Simulation summary

HSE06 with r²SCAN's spin-orbit shift run on SnS2 on HfNBr finished: calculated lower sheet's gap = 2.97 eV, calculated upper sheet's gap = 2.46 eV
r²SCAN+rVV10 run on Bi2Ir2O7(100) (Fd-3m) grown on Cu(100) (Fm-3m), lattice match 2 finished: work of separation = 1.40 J/m², shortest distance across = 1.94 Å, contact potential = -0.0264 eV
r²SCAN+rVV10 run on TiAl3(112) (I4/mmm) grown on BaSb2O6(10-11) (P-31m) (remark: this method failed a lab check: work of separation) finished: work of separation = 2.28 J/m²
r²SCAN run on film of ScSi on ZnSe(110) finished: interface energy = -0.639 J/m²
r²SCAN+rVV10 run on IrSi(010) (Pnma) grown on Al4CO4(010) (Cmc21) (remark: this method failed a lab check: work of separation) finished: work of separation = 1.86 J/m²
r²SCAN+rVV10 with HSE06 band edges run on PbS(110) (Fm-3m) with an AlNbO4(110) (C2/m) overlayer, lattice match 4 finished: valence offset (film less substrate) = -3.02 eV, conduction offset (film less substrate) = 1.65 eV
r²SCAN+rVV10 run on tetragonal Zr2Ge2SbTe (#99), partner: Mg(0001), face: (0 0 1) finished: work of adhesion to Mg(0001) by r2SCAN+rVV10 = 1.80 J/m², wetting ratio with Mg(0001) by r2SCAN+rVV10 = 1.268
r²SCAN+rVV10 run on NbAs2(001) (C2/m) grown on MgGeO3(010) (C2/c) (remark: this method failed a lab check: work of separation) finished: work of separation = 0.986 J/m²
r²SCAN+rVV10 run on RuO2(100) (P42/mnm) grown on SrN2O6(110) (Pa-3) (remark: this method failed a lab check: work of separation) finished: work of separation = 0.735 J/m²
r²SCAN+rVV10 with HSE06 band edges run on ThN(111) (Fm-3m) contact on Ga2S3(010) (Cc) (remark: this method failed a lab check: a barrier's change between two metals on one substrate) finished: electron barrier = 1.56 eV, hole barrier = 1.41 eV
r²SCAN with HSE06 band edges run on Sc3Si5 on AlP(110) (remark: this method failed a lab check: a barrier's change between two contacts on one III–V crystal; this method failed a lab check: a barrier's change between two nitrides or other such compounds on Si or Ge) finished: electron barrier = 0.608 eV, hole barrier = 1.65 eV
r²SCAN+rVV10 with HSE06 band edges run on Zr2Se(100) (Pnnm) contact on CaIn2P2(0001) (P63/mmc) (remark: this method failed a lab check: a barrier's change between two metals on one substrate) finished: electron barrier = 1.03 eV, hole barrier = 0.113 eV
r²SCAN run on orthorhombic Ag4Cd3Sn (#51) finished: shear modulus = 22 GPa, Young's modulus = 59 GPa
r²SCAN+rVV10 run on BaAg5(11-21) (P6/mmm) grown on SnWO4(010) (Pnna) finished: shortest distance across = 2.48 Å, interface dipole = -0.629 eV
r²SCAN+rVV10 with HSE06 band edges run on interface between Pd(001) and Ca-ended CaTiO3(010) finished: electron barrier = 1.67 eV
r²SCAN+rVV10 with HSE06 band edges run on YB2(11-20) (P6/mmm) contact on ZnSnP2(110) (I-42d) (remark: this method failed a lab check: a barrier's change between two metals on one substrate) finished: electron barrier = 0.728 eV, hole barrier = 0.989 eV